F/Si(100)-(2×1) with F-Si-Si-F dimers, etch step (*Si)2(*SiF)SnF + HF(g) → (*Si)(*SiF)SnF2 + *SiH (HF breaking the Sn-Si back bond; Sn in place of the reacting Si atom), A_cell = 1.18 nm² | r2SCAN+rVV10 | zero-point vibrational energy (ZPVE) correction to the barrier height from the adsorbed state -0.15 eV | transition-state ZPVE relative to that of the separated reactants -0.08 eV | ZPE correction to E_ads (before reaction) 0.08 eV | ZPE correction to the reaction energy (separated reactants → product) 0.00 eV
α-cristobalite SiO2(101) with 4.9 single silanols per nm², reaction O-H* + HfBr4 → O-HfBr3* + HBr (first ligand exchange), 1.63 nm² cell | r2SCAN+rVV10 | ZPE(TS) − ZPE(adsorbed state) -0.08 eV | change in the transition-state energy on including ZPE, versus separated reactants -0.06 eV | ΔZPE_ads before reaction 0.03 eV | ZPE(separated products) − ZPE(separated reactants) -0.14 eV
otherwise clean Si(001)-(2×1) with a Ge top layer, reaction GeH2* → GeH* + H* (decomposition of an adsorbed fragment; the group's H moves to a surface Ge atom that is two bonds from its site) bridging the two atoms of one dimer (Ge and Ge), in-plane supercell area 2.36 nm² | r2SCAN+rVV10 | change in activation barrier due to zero-point energy -0.11 eV